Calculated properties

When the reaction SiH3Cl* → SiH3* + Cl* on Si-terminated PtSi(011) (axes b < a < c) precovered with 6.3 Cl per nm² (slab cell with a surface area of 1.58 nm²) is calculated with rev-vdW-DF2 (remark: this method missed its lab check on clean surfaces' barriers; the layer rearranges into a higher form than its reference, and a lower one may exist; the surface itself rearranges), the reverse Ea relative to isolated adsorbed products is 1.32 eV.

When a surface Hf atom (bonded to 6 O, and to O of the adsorbate; 1.1 Å below the adsorbate-free surface's top heavy atom) beside intact adsorbed acetic acid on hydroxylated monoclinic HfO2(001), with 7.6 bridging OH per nm² (coverage 0.95 per nm²) is calculated with PBEsol ΔSCF on r²SCAN+rVV10 geometries (remark: its lab check passed, but had no case like this; at best metastable, as a reacted form is lower; less sure for a transition metal in a compound), the ΔBE(Hf 4f7/2) vs. the substrate peak is 0.07 eV.

When an In atom (with a share of the trapped electrons; neighbours O at 2.05, 2.14, 2.26 and 2.26 Å; nearest metal In at 3.01 Å; 1.89 Å from the defect) at an O vacancy (charge 0; the missing O was bonded to 3 In; nearest metals In at 1.7 Å, In at 1.9 Å, In at 2.0 Å, In at 3.6 Å and Zn at 3.7 Å) in amorphous In-Ga-Zn oxide (In:Ga:Zn = 3:1:1) is calculated with HSE06 ΔSCF on r²SCAN geometries (remark: not checked against measurements; a learned potential made the glass), the XPS chemical shift ΔEb of the In 3d level relative to its mean in the defect-free film is -0.05 eV.

When the reaction In(NMe3)* + 3 F* → In vacancy + InF3(NMe3)(g) at a top In atom (originally bonded to 6 F) on InF3(01-12) (1.17 nm² cell) is calculated with HSE06-D3(BJ)//r²SCAN+rVV10 (remark: not checked against measurements; a state may be metastable), the ΔE_des of the etch product is 4.34 eV.

We ran r²SCAN with a full core hole on an O atom (of a hydroxyl; neighbours Ga at 1.90 Å (which has 4 O), Zn at 2.00 Å (5 O); H at 1.000 Å; 1.0 Å from the defect) at interstitial H (charge +1; as a hydroxyl; nearest metals Ga at 2.2 Å, Ga at 2.4 Å, Zn at 2.5 Å, In at 3.0 Å and In at 3.0 Å) in amorphous phase of In-Ga-Zn-O with 3:2:1 cation stoichiometry (broadened by 1 eV, energy scale aligned to the experimental peak of ZnO) (remark: such values missed their lab check; a learned potential made the glass) and found that its O K-edge onset energy (σ = 0.25 Mb) is 533.67 eV, its E_centroid (O K-edge XAS, 528–548 eV) is 539.63 eV and its O K-edge NEXAFS peak energy (sole peak) is 539.0 eV.

When a Ga atom (neighbours O at 1.83, 1.87, 2.00 and 2.11 Å; H at 1.71 Å; nearest metal In at 2.87 Å; 1.71 Å from the defect) at an O vacancy holding one H (charge +1; as H on metal; the missing O was bonded to 3 In and 1 Ga; nearest metals Ga at 1.9 Å, In at 2.2 Å, In at 2.3 Å, In at 2.7 Å and Zn at 3.0 Å) in amorphous In-Ga-Zn oxide (In:Ga:Zn = 3:1:2) is calculated with r²SCAN ΔSCF (remark: not checked against measurements; a learned potential made the glass; without the cell's charged background, about 0.2 eV higher per unit of positive charge), the XPS chemical shift ΔEb of the Ga 2p level relative to its mean in the defect-free film is 0.00 eV.

We ran optB88-vdW//rev-vdW-DF2 on Ni(CH2CHCH)(ads) on NiAl(100) with Al termination (remark: the same calculation in rev-vdW-DF2 missed its lab check) and found that its formation energy referenced to solid Ni and gas-phase CH4 and H2 is 1.57 eV.

When an O atom (bonded to C and Si; one of 3 alike) of intact adsorbed (3-aminopropyl)triethoxysilane on amorphous SiO2 with a surface fluorine density of 4.1 nm⁻² (θ = 0.69 nm⁻²) is calculated with r²SCAN ΔSCF on r²SCAN+rVV10 geometries (remark: not checked against measurements; one small patch, and a learned potential made the glass; the surface is metastable, as it has a lower form), the core-level O 1s binding-energy shift (relative to O bonded to C and Si in gaseous APTES) is 0.69 eV, the initial-state part of the O 1s shift (relative to O bonded to C and Si in gaseous APTES) is 1.27 eV and the final-state (screening) part of the O 1s shift (relative to O bonded to C and Si in gaseous APTES) is -0.58 eV.

When the recoil ejection of AlF from the surface of restructured form of amorphous Al2O3 with OH, subsequently with OH swapped for F at 5.4/nm² (collective outward-normal kick to AlF, 2 Al-O and 2 Al-F surface bonds, Al 1.39 Å below the highest atom, 1.11 nm² cell, 0 K) is calculated with PBEsol on r²SCAN geometries (remark: not checked against measurements; a learned potential made the glass), the frozen-fragment dissociation energy for loss of neutral AlF is 12.01 eV.

We ran r²SCAN+rVV10 on the reaction SiH2Cl* → SiHCl* + H* (decomposition of an adsorbed fragment; the group's H moves to a surface Si atom that is two bonds from its site) at the two atoms of one dimer (Si-SiH2Cl and Si-Cl) on otherwise clean Si(001)-2×1 with its in-plane lattice constant strained by +1.5% (in-plane supercell area 2.44 nm²) (remark: a bare dimer is flat rather than buckled in some state; a ligand bridges two atoms, which the equation doesn't show; a state may be no true minimum; its electronic state is in doubt; on this stretched face a flat dimer may be lower; the reference surface relaxed to a lower form) and found that its zero-point energy correction to the reaction energy is -0.04 eV.

When the B-for-C substitution in the near-interface region of SiO2 on polar-oriented 4H-SiC (interface 1 (SiO2 on the silicon face, (0001), of 4H-SiC), 1.3 Å into the 4H-SiC) is calculated with TASK (remark: one site in one model; the same calculation in HSE06 missed its lab check), the Et − Ev (0/-1), 4H-SiC is 0.45 eV.

We ran r²SCAN+rVV10 on the ligand transfer F* + SOCl2 → Cl* + SOFCl, which hands Cl to a top Mg atom (originally bonded to 5 F) on (110) MgF2 (1.58 nm² slab cell) (remark: this method missed its lab check on barriers; a lower path may exist; the product has a lower form) and found that its effective activation energy Ea,eff (largest uphill climb from any state to a later one, desorption included) is 2.28 eV.

When Si-Cl cleavage by HF2⁻(aq) in SiH3-Cl (explicit solvation by 3 further H2O, 1 mol dm⁻³ etchant, by an associative mechanism) is calculated with PBE0-D3(BJ)/SMD//B3LYP-D4 (remark: this method missed its lab check; no saddle was found, so a constrained structure stands in for it), the ΔG(isolated reactants → transition state 2) for cleavage of the Si–Cl bond at 25 °C is -15.0 kJ mol⁻¹.

When an H atom (neighbours Zn at 1.62 Å (which has 3 O), Zn at 1.94 Å (4 O); nearest O at 2.39 and 2.67 Å) at an O vacancy holding one H (charge -1; as H on metal; the missing O was bonded to 2 In and 2 Zn; nearest metals In at 1.9 Å, Zn at 2.1 Å, Zn at 2.1 Å, In at 2.2 Å and Zn at 3.5 Å) in amorphous In-Zn oxide (In:Zn = 1:2) is calculated with HSE06 on r²SCAN geometries (remark: such values missed their lab check, which had only other elements; a learned potential made the glass; it may ionize in a larger cell; metals trap two of the electrons, and in HSE06 such forms are almost never as stable as charge +1), the ²H quadrupole coupling constant C_Q is 0.066 MHz and the electric-field-gradient (EFG) asymmetry η is 0.02.

We ran DFT-r2SCAN on an O atom (bonded to 1 Ga and 2 Zn; 3.34 Å from the defect) at an O vacancy with one H 4.0 Å away (charge -1; as H on metal; the missing O was bonded to 1 Ga and 2 Zn; the metals nearest to the vacant site are Zn at 1.4 Å, Zn at 1.7 Å, Ga at 2.1 Å, Ga at 3.1 Å and Zn at 3.2 Å) in Ga-Zn-O in the amorphous phase (Ga:Zn at. ratio 1:2) (remark: such values missed their lab check; a learned potential made the glass; metals trap two of the electrons, and in HSE06 such forms are almost never as stable as charge +1) and found that its ¹⁷O C_Q is 4.70 MHz and its electric-field-gradient (EFG) asymmetry η is 0.44.

We ran r²SCAN+rVV10 on a neutral Se atom on P's site in mixed-dimer (2×4) reconstruction of clean InP(001) (in-plane supercell area 2.77 nm²) (remark: this method missed its lab check; the reference's carrier lies at the surface, so it depends on that one's depth) and found that its layer-7-to-top-layer segregation energy, negative if favourable is -0.84 eV, its segregation energy from the seventh atomic layer to the third atomic layer (negative if favourable) is -0.51 eV and its segregation energy from layer 7 to layer 5, negative if favored is -0.12 eV.

When a substitutional chlorine impurity (Cl_O) in amorphous In-Ga-Zn-O of composition In:Ga:Zn = 1:4:1 (mean over sites, EF = E_CBM, vs. ½Cl2 and ½O2) is calculated with DD-PBE0 (remark: a learned potential made the glass; not checked against measurements; some of its traps are shallow in r2SCAN, and may ionise in a larger cell), the formation energy in charge state -1 is 2.90 eV.

When the aqueous cleavage of the Si-Ge bond of Si(GeH3)(OH)2-GeH3 (a cluster model of SiGe) by HF (1 further explicit water, etchant at 1 mol/L, associative path) is calculated with r²SCAN-D4/SMD//B3LYP-D4 (remark: this method missed its lab check; the change with temperature is unreliable; ωB97M-V's barriers for Ge and SiGe are far above those from measured etch rates), the common logarithm of the transition-state theory (TST) rate per bond per second in 1 molar etchant at 80 °C is 0.8.

We ran r²SCAN+rVV10 on an adsorbed Sn 3-mer on O-modified Mo(110) (2×1 adlayer, θ = 1/2, threefold-coordinated sites) (most stable cluster geometry obtained, surface reaction not included) (remark: this method missed its lab check) and found that its average adatom–adatom binding energy per atom of the cluster, isolated-adatom reference (positive = attractive) is -0.03 eV, its E_detach (one atom to an isolated adatom) is -0.09 eV and its cohesive energy per atom of the adsorbed cluster, including its bonding to the surface, vs. free atoms (positive = bound) is 3.55 eV.

When Al on Si's site next to Ge on Si's site in 4H-SiC (P63mc) (4H polytype, charge 0, spin 1/2, on the hexagonal site of Si and the hexagonal site of Si, about C1 symmetry, nucleus: C with 2 Si at 1.84 to 1.85 Å, 1 Ge at 1.95 Å and 1 Al at 1.99 Å, 3.17 Å from the atom with the most spin) is calculated with DFT-HSE06 (remark: probably depends on the cell's size), the ¹³C Fermi contact term a is 15.1 MHz, the b(¹³C) (where A∥ = a + 2b) is 16.7 MHz, the atomic spin population (Voronoi partitioning) is 0.162 electrons, the spin-up minus spin-down s occupation in the atom's PAW sphere is 0.005 electrons and the atomic p spin population ρp (PAW sphere) is 0.094 electrons.

When gaseous CuCp(py) (name: (cyclopentadienyl)(pyridine)copper) is calculated with binary-encounter-Bethe (BEB) theory on G0W0 levels//ωB97X-D3(BJ) (remark: not checked against measurements), the Maxwellian electron-impact ionization rate coefficient at Te = 2 eV is 1.8e-15 m³/s, the Maxwellian electron-impact ionization rate coefficient at Te = 3 eV is 9.5e-15 m³/s, the Maxwellian electron-impact ionization rate coefficient at Te = 5 eV is 4.7e-14 m³/s and the Maxwellian electron-impact ionization rate coefficient at Te = 10 eV is 2.2e-13 m³/s.

When the third transition state in the aqueous cleavage of the Si-N bond of Si(NHSiH3)2(NH2)-NHSiH3 (a cluster model of silicon nitride) by HF (3 further explicit waters, etchant at 1 mol/L, associative path; at this point: H transfer) is calculated with ωB97M-V/SMD//B3LYP-D4, the Wiberg bond order between the central Si and the leaving N is 0.78, the IAO partial charge of the central Si is 1.75 e and the IAO atomic charge on the departing N atom is -1.17 e.

When OH⁻-induced cleavage of the Si-C bond of SiF3-CH2OH in water (cluster model of an as-deposited or plasma-treated low-k film) (3 added explicit waters, c(etchant) = 1 mol/L, associative path instead of the lowest path located) is calculated with DLPNO-CCSD(T)/CBS//B3LYP-D4 plus ωB97M-V/SMD solvation (remark: this method missed its lab check), the maximum Gibbs energy rise from the reactants or any minimum to a later transition state at 25 °C is 150.7 kJ mol⁻¹.

When a Si atom (in SiH3; bonded to 3 H, and to N of the surface) of the adsorbed product of the step N-H* + SiH3(NiPr2) → N-SiH3* + HNiPr2 on AlN(10-10) surface with every topmost Al capped by one NH2 and every topmost N by one H (θ = 1.08 nm⁻²) is calculated with PBEsol ΔSCF on r²SCAN+rVV10 geometries (remark: not checked against measurements; the product may have lower forms), the Si 2p3/2 XPS chemical shift vs. the Si atom bonded to 3 H and N in the free SiH3(NiPr2) molecule is -1.39 eV.

We ran r²SCAN on HSE06 geometries on the Hf-Ge pair (HfZr–GeZr) in m-zirconia (charge -1, spin 1/2, about C1 symmetry, nucleus: O with 3 Zr at 2.09 to 2.17 Å, 2.58 Å from the atom with the most spin) (remark: this charge is never the stable one; in a test radical the isotropic part was over 25% off the all-electron value) and found that its isotropic ¹⁷O HFCC is -59.4 MHz and its anisotropic ¹⁷O hyperfine coupling constant b (A∥ = a + 2b) is -9.47 MHz.

We ran HISS on a complex of one oxygen vacancy and 2 fluorine atoms near the interface of SiO2 on GaN(1-100) (depth in a-SiO2 = 0.7 Å, relative to interface 1) (remark: one site in one model; not checked against measurements) and found that its passivation reaction energy relative to F2 molecules, with the Fermi level at GaN midgap (negative if exothermic) is -8.57 eV and its passivation reaction energy (negative if exothermic) from 2 HF, releasing H2 (Fermi level at mid-gap of GaN) is -2.49 eV.

When Ag on Zn's site next to Li on Zn's site in wurtzite ZnO (P63mc) (charge 0, spin 1, about Cs symmetry, nucleus: O with 3 Zn at 2.01 to 2.02 Å and 1 Ag at 2.10 Å, 2.1 Å from the atom with the most spin) is calculated with r²SCAN on HSE06 geometries (remark: in a test radical the isotropic part was over 25% off the all-electron value), the isotropic ¹⁷O HFCC is -26.1 MHz and the anisotropic ¹⁷O hyperfine coupling constant b (A∥ = a + 2b) is -20.7 MHz.

When Ge replacing N (GeN) in NbN (niobium nitride) (P-6m2) is calculated with optB86b-vdW on r²SCAN geometries (remark: not checked against measurements), the solution energy of Ge relative to bulk Ge and N2 is 6.45 eV.

We ran r²SCAN+rVV10 on a Si atom (bonded to 3 Cl and Si, and to Ge of the surface) of intact adsorbed Si2Cl6 on Si0.5Ge0.5(100)-p(2×2) (clean, asymmetric-dimer model) (θ = 0.82 nm⁻²) (remark: one random arrangement of the alloy; at best metastable, as a reacted form is lower) and found that its smallest bonded Si–Cl distance is 2.10 Å, its distance from Si to its farthest bonded Cl neighbor is 2.20 Å, its length of the Si–Si bond is 2.47 Å, its Si–Ge bond length to the surface is 2.42 Å and its vertical offset Δz from the highest non-H atom of the pre-adsorption surface is 1.7 Å.

When the aqueous cleavage of the Ge-Si bond of Ge(SiH3)(OH)2-SiH3 (a cluster model of SiGe) by HF2⁻ (6 further explicit waters, etchant at 1 mol/L, associative path) is calculated with ωB97M-V/SMD//B3LYP-D4 (remark: this method missed its lab check; ωB97M-V's barriers for Ge and SiGe are far above those from measured etch rates), the gas-phase electronic contribution to the activation free energy at 25 °C is 35.4 kJ mol⁻¹, the continuum solvation contribution to the Gibbs energy of activation at 25 °C is 46.9 kJ mol⁻¹, the ZPE correction to the activation free energy at 25 °C is 2.9 kJ mol⁻¹, the thermal enthalpy contribution to the Gibbs free energy of activation at 25 °C is -0.9 kJ mol⁻¹ and the -TΔS term in the Gibbs free energy barrier at 25 °C is 55.8 kJ mol⁻¹.

We ran rev-vdW-DF2 on the band of the antisymmetric deformation of CH3 bonded to three Ru (2 modes per cell) at the reacting site after the step InMe3 → InMe2* + Me* on bare Ru(0001) (1.0 nm² cell) (remark: such values missed their lab check in r2SCAN+rVV10; the product may have lower forms) and found that its harmonic vibrational frequency (intensity-weighted average) is 1273 1/cm.

We ran DFT-PBEsol on adsorbed atomic O on the (110) surface of W (Im-3m) (unreconstructed, with the step along [1-11], on the vicinal (5 4 -1) surface with terraces 11.6 Å wide, one O per 8.2 Å of step, with O at the step, bonded to 2 W of the terrace and 1 W of the step's edge) and found that its z − z(unrelaxed step edge) is 1.14 Å, its lateral position relative to the bulk-terminated step edge (lower-terrace side positive) is -1.73 Å and its nearest O–W separation is 2.04 Å.